Computed values

Task: estimate the r²SCAN result for the neutral point defect Ta_Co (site 1 of 2) in Co2Ta (R-3m) ((111)-oriented, in-plane biaxial strain of +1%, supercell size 24 atoms).
Answer: average DOS within approximately ±0.4 eV of the Fermi level 1.243 states/eV per atom